{"compound": "wurtzite CoO(0001) with 5.7 bridging OH per nm² (a model of cobalt's native oxide)", "system": "full inhibitor layer of ethanol (bound by EtOH + OH* → C2H5O* + H2O), 1.40 nm² cell, 5.7 molecules per nm²", "method": "r2SCAN+rVV10", "mean O-Co bond length to the surface [Å]": 2.09, "mean Bader (QTAIM) charge of a molecule's largest adsorbed fragment [e]": -0.69, "μ_cell(inhibited) − μ_cell(uninhibited), positive for the positive end outward [e Å]": 0.54}